Calculated properties

Crystal & Space group & System & Theory & Calculated electronic band gap [eV] \\
\hline
Ru$_4$Ir$_4$Ni(001) slab & I4/mmm & 5.6 Å thick layer & HSE & 0.0 \\